HSE06 predicts that Zn incorporated on the Au sublattice (ZnAu) in Au₃La₃Sb₄ (space group I4̄3d) (1 in 12) (remark: doubtful: it includes the strain energy of another functional's geometry) has a substitution energy E_sub of 1.26 eV.